DFT results

CoCp2 adsorbed on Ge(100)-(2×1), with one Cl on each dimer atom, molecularly adsorbed at 0.78 per nm²; r2SCAN+rVV10 (remark: the gap nearly closes, so it's sensitive to the cell and method); nearest nonbonded approach of adsorbate H to surface Cl: 2.84 Å; largest-magnitude change in Co-C bond length on adsorption (signed): -0.074 Å; maximum change in C–C bond length upon adsorption: 0.015 Å